Calculated properties

A Mg atom occupying a Si lattice site adjacent to a P atom occupying a Si lattice site (MgSi–PSi) in 4H-SiC (space group P6_3mc) (4H polytype, charge +1, spin 1, on the quasi-cubic site of Si and the quasi-cubic site of Si, about C1 symmetry) was studied in HSE06 (remark: such values missed their lab check; not corrected for spin contamination; D's sign means little), where its spin-spin contribution to the zero-field splitting D equals -1585 MHz and its unsigned ZFS E value (electron spin dipolar term only) equals 477 MHz.

Within DD-PBE0 on HSE06 geometries, a N atom occupying a P lattice site adjacent to the Ga vacancy (NP–VGa) in GaP (charge -1, spin 1, about C3v symmetry) (remark: such values missed their lab check; not corrected for spin contamination) is found to have a spin-spin contribution to the zero-field splitting D of 771 MHz and an unsigned ZFS E value (electron spin dipolar term only) of 0.00 MHz.

Be on C's site next to Be on C's site in C (space group Fd-3m) (charge 0, spin 1, about C3v symmetry) was studied in PBEsol on HSE06 geometries (remark: such values missed their lab check; not corrected for spin contamination), where its spin-spin contribution to the zero-field splitting D equals 1284 MHz and its unsigned ZFS E value (electron spin dipolar term only) equals 0.00 MHz.